Simulation summary

Compound; Space group; Method; Result
NiPt3; R-3m; DFT (PBEsol); "average DOS within approximately ±0.4 eV of the Fermi level 1.458 states/eV per atom; spin polarisation near the Fermi level -26.59 %; highest Γ-point phonon frequency of the simulation cell 218.7 cm⁻¹; highest spin moment of any atom 0.619 Bohr magnetons"
hafnium tantalum niobium carbide (HfTa3Nb2C6); P3m1; HSE06 hybrid DFT; average DOS within approximately ±0.4 eV of the Fermi level 0.262 states/eV per atom
Co2CuIn; P4/mmm; vdW-DF2; "average DOS within approximately ±0.4 eV of the Fermi level 1.228 states/eV per atom; spin polarisation near the Fermi level -70.52 %; highest spin moment of any atom 1.365 Bohr magnetons"
Ca-Ag-Au-Al compound Ca6AgAuAl4; I4/mmm; SOGGA; average DOS within approximately ±0.4 eV of the Fermi level 0.539 states/eV per atom